[GGA-PBE] BaHg in Pm-3m, (001)-plane biaxial strain: +2%, cell clamped out of plane: DOS within ~0.2 eV of EF = 0.748 states/eV per atom, mean Fermi speed = 6.171 10⁵ m/s, average in-plane stress (tensile positive) = 1.035 GPa
[GGA-PBE] Nb3P4Ta in Pm, +1% uniaxial deformation along [001], cell otherwise fixed: theoretical energy band gap = 0.00 eV
[rSCAN] AlBiN2 in P4/mmm: DOS within ~0.2 eV of EF = 0.174 states/eV per atom
[GFN1-xTB (tight binding)] CN3Ti4 in P4/mmm: average volume per atom = 9.4 A^3/atom